| Compound | Symmetry | Method | Result |
|---|---|---|---|
| monoclinic lithium phosphide Li3P11 | Cm | r²SCAN | electron effective mass along a direction 4° from [100] 0.50 m_0; electron effective mass me* at 4° from the (001) normal 0.69 m_0; me*[010] 0.99 m_0 |
| tetragonal Sr2Ca2P2O | I4/mmm | r²SCAN | in-plane electron effective mass m*ab 0.23 m_0; me* along c 1.0 m_0 |
| orthorhombic TlCuZrSe2S | Cmcm | r²SCAN | electron effective mass along [100] 0.27 m_0; me* along c 1.8 m_0; me*[010] 2.1 m_0 |
| monoclinic strontium calcium ruthenium oxide Sr3CaRu2O9 | P2_1/c | r²SCAN | me*[010] 2.4 m_0; electron effective mass me* at 5° from the (001) normal 3.3 m_0; electron effective mass along a direction 5° from [100] 11 m_0 |
| monoclinic calcium lanthanum titanium oxide CaLaTi2O6 | Pc | r2SCAN+U | me*[010] 0.81 m_0; electron effective mass along a direction 7° from [100] 1.0 m_0; electron effective mass me* at 7° from the (001) normal 1.9 m_0 |
| AgMoO3F | P21/m | r²SCAN | electron effective mass along a direction 3° from [100] 0.92 m_0; me*[010] 2.5 m_0; electron effective mass me* at 3° from the (001) normal 8.5 m_0 |
| orthorhombic sodium copper platinum oxide NaCuPtO4 | Imma | r²SCAN | electron effective mass along [100] 3.1 m_0; me*[010] 28 m_0; me* along c 46 m_0 |
| monoclinic C13H17BrO5S | P2_1 | r2SCAN+rVV10 | me*[010] 3.4 m_0; electron effective mass in a direction tilted 19 degrees from the c axis 33 m_0 |
| orthorhombic C4H7GaO8 | Ibam | r2SCAN+rVV10 | me*[010] 4.4 m_0; me* along c 6.2 m_0; electron effective mass along [100] 8.4 m_0 |
| monoclinic potassium erbium scandium telluride K3ErSc2Te6 | C2/m | r2SCAN+rVV10 | me*[010] 0.53 m_0; electron effective mass along [100] 0.54 m_0; electron effective mass perpendicular to the ab plane 1.1 m_0 |
| K2PbCdO4 | P2/m | r²SCAN | electron effective mass along a direction 14° from [100] 0.35 m_0; me*[010] 0.36 m_0; electron effective mass me* at 14° from the (001) normal 0.47 m_0 |
| Tl2CeNp2S6 | C2/m | r2SCAN+rVV10 | electron effective mass along [100] 0.85 m_0; me*[010] 1.1 m_0; electron effective mass perpendicular to the ab plane 31 m_0 |